First-principles data

compound	symmetry	system	method	remark	result
Mg adatom on free-standing monolayer 2H-WSe2	-	-	rev-vdW-DF2	such values missed their lab check	transition level above valence band (+1/0) 0.30 eV; transition level below conduction band (+1/0) 1.30 eV; transition level relative to the vacuum level (+1/0) -5.02 eV
β-Si3N4	-	N-site vacancy (V_N), on the N site with 3 Si neighbours at a mean 1.73 Å, net spin 1 μB at charge +2 and 0 μB at charge +1	HSE06	one charge is never the lowest (negative U); such barriers missed their lab check, and real ones can be far lower	classical capture barrier from the configuration-coordinate curves (hole capture at charge +1) 0.35 eV
elementary step cyclo[CCCH2CH2CCCH2CH]* + O* -> cyclo[CCCH2CHCCCHCH2]* + OH* on the Rh(211) surface	-	-	harmonic transition-state theory on optB88-vdW//rev-vdW-DF2	the same calculation in rev-vdW-DF2 missed its lab check on barriers	log10 of the forward rate constant in s⁻¹ (200 °C, per site at unit coverages) -0.6; log10 of the forward rate constant in s⁻¹ (300 °C, per site at unit coverages) 1.8; log10 of the forward rate constant in s⁻¹ (400 °C, per site at unit coverages) 3.5; log10 of the backward rate constant in s⁻¹ (300 °C, per site at unit coverages) 0.2
cubic InP	F-43m, No. 216	P–Si defect pair (P_In–Si_In), charge +1, Cs symmetry, atom: the defect's Si, with 4 P as neighbours	r2SCAN	the defect has a further local mode, which wasn't calculated; further local modes may be missing	on-site force constant (stiffest axis, with all other atoms held) 15.1 eV/Å²; on-site force constant (middle axis, with all other atoms held) 11.7 eV/Å²; on-site force constant (softest axis, with all other atoms held) 10.6 eV/Å²
amorphous In-Ga-Zn oxide (In:Ga:Zn = 1:3:6)	-	O atom (neighbours Zn at 1.86 Å (which has 4 O), Zn at 1.90 Å (5 O), Zn at 1.92 Å (4 O)), defect-free, quenched sample 1, 1 eV broadening, energy scale calibrated to ZnO's measured peak	LAK with a full core hole on r²SCAN geometries	such values missed their lab check; a learned potential made the glass	onset of the O K-edge absorption (where the cross-section reaches 0.25 Mb) 531.65 eV; centroid of the O K-edge absorption (over 528 to 548 eV) 538.49 eV; peak energy of the O K-edge absorption (1st of 3 peaks) 534.6 eV; peak energy of the O K-edge absorption (2nd of 3 peaks) 536.4 eV; peak energy of the O K-edge absorption (3rd of 3 peaks) 543.3 eV
gaseous tBuI⁺	-	doublet, cation of: tert-butyl iodide	ωB97X-D3(BJ)	-	least positive Hirshfeld charge on one CH3 group 0.12 e; most positive Hirshfeld charge on one CH3 group 0.13 e; Hirshfeld charge on the C atom that bears no H 0.07 e; Hirshfeld charge on the I atom 0.55 e; lowest Hirshfeld spin population on one CH3 group 0.00; highest Hirshfeld spin population on one CH3 group 0.03
first transition state in the aqueous cleavage of the Si-N bond of Si(OH)2-NH in the ring Si(OH)2NH(SiH2NH)3 (a cluster model of silicon nitride) by water (helped by H3PO4)	-	3 further explicit waters, etchant at 1 mol/L, associative path; at this point: Si-O forms	ωB97M-V/SMD//B3LYP-D4	-	Si-N Wiberg bond order (bond to the leaving group) 0.50; intrinsic atomic orbital charge on the central Si 1.84 e; intrinsic atomic orbital charge on the leaving N -0.94 e; Si-O Wiberg bond order (forming bond) 0.19
C-doped t-Hf0.5Zr0.5O2 (P42/nmc, 3.12% C on cation sites)	-	stress-free, one quasi-random Zr16Hf15CO64 cell	r²SCAN+rVV10	not checked against measurements; the tetragonal cell is distorted, and is tetragonal only on average	Hill bulk modulus 183 GPa; Hill shear modulus 50 GPa
bixbyite In2O3	Ia-3, No. 206	Ga–F defect pair (Ga_In–F_i), charge -1, on the In site with 6 O at 2.18 Å, atom: F with 4 In at 2.19 to 2.56 Å and 6 O at 2.44 to 2.62 Å, part of the defect	r2SCAN	-	Bader charge of F (ground state) -0.81 e
a 4-atom Pt cluster on bare α-Al2O3(0001)	-	lowest form found, unreacted with the surface	rev-vdW-DF2	the same calculation in r2SCAN+rVV10 missed its lab check; the program warned about an electronic state; the flat form isn't level	binding energy per atom against free atoms (positive if bound) 4.07 eV
gas-phase reaction [InH3]2 → 2 InH3	-	-	a collision-limit estimate on CCSD(T)//PBE0-D3(BJ)	not checked against measurements	log10 of an upper bound on the high-pressure rate constant in s⁻¹ (200 °C) 5.8; log10 of an upper bound on the high-pressure rate constant in s⁻¹ (300 °C) 7.6; log10 of an upper bound on the high-pressure rate constant in s⁻¹ (400 °C) 8.9
non-crystalline In–Ga–Zn oxide with [In]:[Ga]:[Zn] = 1:2:1	-	O atom (bonded to 2 In and 2 Zn; 2.94 Å from the defect) at an O vacancy (charge 0; the missing O was bonded to 2 Ga and 1 Zn; nearest metals Ga at 1.5 Å, Ga at 1.6 Å, Zn at 2.1 Å, Zn at 3.4 Å and Ga at 3.5 Å)	HSE06 on r²SCAN geometries	such values missed their lab check; a learned potential made the glass	quadrupole coupling C_Q of ¹⁷O 2.13 MHz
reaction Ru(tmm)(CO)3(g) + H2(g) → Ru(s) + 2 C2H4(g) + 3 CO(g)	-	tmm: trimethylenemethane	RPBE//rev-vdW-DF2	this method missed its lab check, putting depositions too far uphill	electronic reaction energy 2.20 eV; reaction free energy with each gas at 1 bar (200 °C) -0.18 eV; reaction free energy with each gas at 1 bar (300 °C) -0.66 eV; reaction free energy with each gas at 1 bar (400 °C) -1.13 eV
non-crystalline In–Ga–Zn oxide with [In]:[Ga]:[Zn] = 2:1:1	-	O atom (bonded to 3 In; 3.53 Å from the defect) at an O vacancy holding two H (charge 0; as two H on metals; the missing O was bonded to 3 In and 1 Zn; nearest metals In at 2.0 Å, In at 2.2 Å, In at 2.3 Å, Zn at 3.1 Å and Ga at 3.6 Å)	HSE06 on r²SCAN geometries	such values missed their lab check; a learned potential made the glass	quadrupole coupling C_Q of ¹⁷O 3.55 MHz
gas-phase ion-pair formation e⁻ + FeCpH(CO)2 → FeCpH(CO)⁻ + CO⁺ + e⁻	-	-	ωB97M-V//ωB97X-D3(BJ)	not checked against measurements	thermochemical threshold energy at 0 K 14.71 eV
Cu4/(NH2 + H)/Si(100)-(2×1) (one pair on each dimer, all NH2 on the same side of the row)	-	lowest form found, unreacted with the surface	PBEsol	the same calculation in r2SCAN+rVV10 missed its lab check; an atom lies within the surface; includes the cost of raising sunken adatoms to the surface; rests on an intact structure that is metastable against reacting with the surface	binding energy per atom against isolated adatoms (positive if bound) 0.46 eV